The initial uptake of tetrakis(dimethylamido)hafnium after the inhibitor (dimethylamino)trimethylsilane (100 Pa; a layer with a one-molecule gap in each cell wherever it stays) on bare W(110) versus 4H-SiC(0001), with one H on each top Si atom (under 10 Pa of precursor) was studied in transition-state theory on rev-vdW-DF2//r2SCAN+rVV10 (no better than guessing on published processes) (remark: this method missed its lab check on sticking probabilities; first steps on ideal surfaces, not a film's selectivity; this approach missed its lab check on selectivity; uptake on H-terminated SiC is rough; uptake on W(110) may be too high), where its log10 of the uptake rate on W(110) over that on H-terminated SiC (150 °C) equals 15.1, its log10 of the uptake rate on W(110) over that on H-terminated SiC (250 °C) equals 14.0 and its log10 of the uptake rate on W(110) over that on H-terminated SiC (350 °C) equals 13.2.